Simulation summary

A Cl atom (bonded to Ti of the surface) of reacted SiCl4 (split into Cl3Si (on O and Ti) and Cl (on Ti)) on pristine (101) facet of anatase TiO₂ (coverage = 0.86/nm2) was studied in r2SCAN+rVV10 (remark: other products may be lower), where its adsorbate–substrate bond distance d(Cl–Ti) equals 2.25 Å and its height above the topmost non-hydrogen atom of the adsorbate-free surface equals 1.5 Å.